Simulation summary

Calculations on an O vacancy near the interface of SiO2 on Si0.75Ge0.25(001) strained to Si (0.9 Å into the Si0.75Ge0.25 from interface 1, total charge 0, reaction: Si-Si + HF → Si-F + H-Si) with HSE (remark: one path at one site in one model; not checked against measurements) yield an energy of the transition state relative to the neutral site alone and HF in the gas of 0.97 eV and an energy of the final state relative to the neutral site alone and HF in the gas of -1.41 eV.
With harmonic transition-state theory on RPBE//rev-vdW-DF2, we obtain for the dissociation of adsorbed SiH₃CH₂CHCH₂ into adsorbed CH₂CHCH₂ and SiH₃ on the Si-terminated NiSi₂(111) surface a log10 of the forward rate constant in s⁻¹ (200 °C) of 0.1, a log10 of the forward rate constant in s⁻¹ (300 °C) of 2.4, a log10 of the forward rate constant in s⁻¹ (400 °C) of 4.0, a log10 of the backward rate constant in s⁻¹ (300 °C, per site at unit coverages) of 0.2 and a log10 of the reaction probability per collision from the gas (300 °C) of -14.2.